Computed values

GGA-PBE gives lithium manganese chloride (Li6MnCl8) (Fm-3m) (remark: doubtful) a hole effective mass (harmonic mean over directions) of 2.219 m_0.
r²SCAN predicts that BN (P-6m2) (remark: doubtful) has a hole effective mass (harmonic mean over directions) of 0.955 m_0.
GLLB-SC predicts that FeOCl-type HfNCl (remark: doubtful) has a hole effective mass (harmonic mean over directions) of 0.580 m_0.
SCAN predicts that ordered AlP0.5As0.5 (Pmn21) (remark: doubtful) has a hole effective mass (harmonic mean over directions) of 0.454 m_0.
PBE+D3(BJ) predicts that a sheet of aluminum indium gallium selenide (Al5InGa2Se8) (remark: doubtful) has a hole effective mass (harmonic mean over directions) of 3.643 m_0.
GGA-PBEsol predicts that GaAl4P4As (R3m) has a hole effective mass (harmonic mean over directions) of 0.322 m_0, a Hill-averaged shear modulus G_H of 45.56 GPa, an E_VRH of 115.6 GPa, a c11 of 152.8 GPa and a c12 of 53.05 GPa.
PBE+D3(BJ) predicts that a sheet of tin magnesium oxide (Sn3MgO4) (Amm2) (2 layers) has a hole effective mass (harmonic mean over directions) of 1.090 m_0.
PBE+rVV10L predicts that a sheet of 3R-WS2 (2 layers) has a hole effective mass (harmonic mean over directions) of 0.994 m_0.